[DFT-PBE] CoNiSi2As2 (R3m): formation energy = -0.16 eV/atom